Simulation summary

Within r2SCAN+rVV10, Te3Se [C2/m] is found to have a bulk modulus K of 51 GPa.

Within r2SCAN+rVV10, Zn2SrO3 [Cmc21] is found to have a bulk modulus K of 116 GPa.

Within r2SCAN+D4, Sm2Se3O9 [P-1] is found to have a bulk modulus K of 45 GPa.

RbAlO2 [Pbca] was studied in r²SCAN, where its bulk modulus K equals 74 GPa.

Within r²SCAN, SnMgAg2Se4 [I-42m] is found to have a bulk modulus K of 49 GPa.

Within r²SCAN, La2Pd3Au4 [Cmcm] is found to have a bulk modulus K of 114 GPa.

Within r2SCAN+rVV10, Bi4Cd3Ba2 [Cmce] is found to have a bulk modulus K of 41 GPa.

Ni13Co3 [Amm2] was studied in r²SCAN, where its bulk modulus K equals 220 GPa.